First-principles data

When the (11-20) surface of Ga2Al2PAs3 (space group R3m) (9.8 Å thin film) is calculated with PBEsol, the CBM depth below vacuum is 4.42 eV.
When chalcopyrite AgGaSe2 is calculated with HSE06, the computed bandgap is 1.31 eV. In experiments on it, the band gap is 1.83 eV.
We ran HSE06@PBE on the (11-20) surface of CaHCl (space group P63/mmc) (7.7 Å thin film) and found that its computed bandgap is 4.68 eV.
We ran PBEsol+D3 on Cs2KRbS6 (space group Cm) and found that its E_f is -1.20 eV per atom.